{"compound": "Zr3Ti3C4", "space_group": "C2", "method": "r2SCAN meta-GGA", "mean distance from the Ti site to its 4 nearest neighbours [Å]": 2.211}
{"compound": "Sc2TiSnO7", "space_group": "Cm", "method": "r2SCAN meta-GGA", "mean distance from the Ti site to its 4 nearest neighbours [Å]": 1.839}